DFT results

| formula | space group | system | theory | remark | smallest-magnitude principal value of the ¹⁹⁵Pt hyperfine tensor [MHz] | principal component of A(¹⁹⁵Pt) with the middle absolute value [MHz] | largest-magnitude principal ¹⁹⁵Pt HFCC [MHz] | core-polarisation contribution to the ¹⁹⁵Pt Fermi-contact hyperfine constant [MHz] |
|---|---|---|---|---|---|---|---|---|
| monoclinic ZrO2 | P21/c | Pt on Zr's site, charge -1, spin 1/2, about C1 symmetry, nucleus: Pt with 6 O at 1.98 to 2.29 Å, part of the defect and with the most spin | HSE06 | transition-metal guests' couplings missed their lab check; this charge is never the stable one; much of the isotropic part may be the PAW potential's error; the orbital term is left out, and may be large | 43.9 | 126 | 825 | -1341 |